Relaxed structures from a DFT study of a free-standing 1.18 nm diameter [2-1-10] nanowire of TaSi2 (P6222); 36 atoms per repeat

They can include metastable forms, forms that only their symmetry keeps from distorting, and reference structures, such as a clean host or a free molecule. Many lattices were held, and may come from another functional.

A wire (24 Si and 12 Ta atoms), relaxed in PBEsol:
36
Lattice="4.7827 0 0 0 22.9 0 0 -11.45 19.832" pbc="T F F"
Si 2.114 1.639 5.428
Si 2.433 9.423 5.536
Si 0.079 3.156 5.682
Si 0.057 5.743 5.722
Si 2.521 6.973 5.736
Ta 2.453 4.293 5.926
Ta 0.08 8.389 5.896
Si 0.902 1.335 7.459
Ta 3.771 10.226 7.759
Ta 3.376 2.395 7.921
Si 1.425 9.146 7.854
Si 1.066 3.779 7.964
Si 3.67 5.042 7.968
Ta 1.243 6.386 7.986
Si 3.565 7.73 7.97
Ta 1.203 10.372 10.02
Ta 1.204 2.279 10.065
Si 3.661 3.754 10.136
Si 1.338 7.81 10.091
Si 3.586 9.246 10.08
Si 1.184 4.988 10.159
Ta 3.672 6.425 10.163
Si 3.643 1.235 10.274
Ta 0.058 8.459 12.227
Si 2.384 9.79 12.236
Si 2.288 1.571 12.35
Si 4.72 2.87 12.303
Si 0.034 5.693 12.308
Si 2.448 7.27 12.3
Ta 2.396 4.348 12.356
Ta 3.186 2.737 14.353
Ta 1.399 6.279 14.356
Si 3.792 5.211 14.541
Si 3.744 7.665 14.538
Si 0.825 3.579 14.604
Si 1.002 8.864 14.707

A wire (24 Si and 12 Ta atoms), relaxed in r2SCAN:
36
Lattice="4.7827 0 0 0 22.9 0 0 -11.45 19.832" pbc="T F F"
Si 2.047 1.638 5.346
Si 2.44 9.375 5.489
Si 0.094 3.159 5.676
Si 0.067 5.737 5.73
Si 2.521 6.946 5.748
Ta 2.466 4.274 5.94
Ta 0.084 8.373 5.877
Si 0.896 1.35 7.386
Si 1.422 9.138 7.829
Ta 3.74 10.253 7.775
Ta 3.383 2.383 7.932
Si 1.065 3.775 7.972
Si 3.678 5.035 7.979
Ta 1.243 6.384 8.011
Si 3.56 7.748 7.966
Ta 1.249 10.414 9.96
Ta 1.2 2.27 10.073
Si 3.662 3.747 10.147
Si 1.354 7.844 10.104
Si 3.619 9.255 10.08
Si 1.173 4.979 10.17
Ta 3.673 6.435 10.164
Si 3.64 1.221 10.28
Si 2.424 9.828 12.188
Si 2.304 1.563 12.349
Si 4.711 2.871 12.306
Si 0.036 5.702 12.309
Si 2.463 7.311 12.316
Ta 0.075 8.492 12.26
Ta 2.397 4.35 12.363
Ta 3.181 2.724 14.366
Ta 1.402 6.285 14.358
Si 3.807 5.199 14.533
Si 0.813 3.557 14.618
Si 3.731 7.634 14.579
Si 0.903 8.852 14.799

A wire (24 Si and 12 Ta atoms, net moment 0.8 μB), relaxed in r2SCAN:
36
Lattice="4.7827 0 0 0 22.9 0 0 -11.45 19.832" pbc="T F F"
Si 2.046 1.642 5.347
Si 2.453 9.367 5.5
Si 0.091 3.167 5.666
Si 0.07 5.735 5.73
Si 2.521 6.941 5.739
Ta 2.462 4.277 5.944
Ta 0.088 8.371 5.878
Si 0.894 1.354 7.386
Si 1.429 9.131 7.827
Ta 3.752 10.26 7.787
Ta 3.381 2.383 7.933
Si 1.063 3.774 7.973
Si 3.679 5.033 7.98
Ta 1.247 6.386 8.011
Si 3.563 7.746 7.961
Ta 1.237 10.417 9.954
Ta 1.197 2.27 10.073
Si 3.66 3.746 10.147
Si 1.351 7.844 10.108
Si 3.611 9.235 10.082
Si 1.17 4.979 10.17
Ta 3.669 6.434 10.163
Si 3.638 1.219 10.28
Si 2.431 9.836 12.179
Si 2.304 1.561 12.349
Si 4.712 2.869 12.306
Si 0.035 5.702 12.309
Si 2.462 7.316 12.318
Ta 0.076 8.499 12.263
Ta 2.397 4.35 12.363
Ta 3.182 2.722 14.364
Ta 1.4 6.288 14.359
Si 3.806 5.199 14.532
Si 0.815 3.558 14.615
Si 3.73 7.636 14.58
Si 0.9 8.852 14.798
